Calculated properties

compound; case; method; remark; segregation energy from an interstitial site in bulk Cu (negative if bound) (most stable site) [eV]
N at the Σ3 (112)[1-10] symmetric tilt grain boundary in fcc Cu; one solute atom per 0.63 nm²; r2SCAN; this method missed its lab check; -0.39